First-principles data

InGaSe2 [P-3m1] by PBE+D3(BJ) → mean atomic volume 27 Å³ per atom
FeCoNi2B4 [Pm], neutral Ni-on-B antisite (site 3 of 4), 32-atom cell by DFT (r2SCAN) (remark: doubtful: the average over energy may be far from the value at the Fermi level itself, and can even change the other way) → average DOS within approximately ±0.4 eV of the Fermi level 0.471 states/eV per atom
ZrSc7N8 [Fm-3m] by DFT (PBE) → average DOS within approximately ±0.4 eV of the Fermi level 0.102 states/eV per atom, energy of mixing ΔE_mix (reference states: ScN and ZrN, both in space group Fm3̄m) -32.81 meV/atom
hexagonal WSeTe [No. 186], atomically thin sheet, 3-layer stack by DFT (r2SCAN) → computed E_g 0.2 eV